Compound & Space group & Theory & Volumetric mass density [g cm⁻³] & ⟨d_NN⟩ [Å] & Length of lattice vector a [Å] & Cell length b [Å] & c-axis lattice parameter [Å] & Average nearest-neighbor distance around Cr (CN = 4) [Å] \\
\hline
La4CrWO12 & Amm2 & PBEsol & 5.689 & 2.019 & 6.010 & 6.013 & 15.89 & 1.648 \\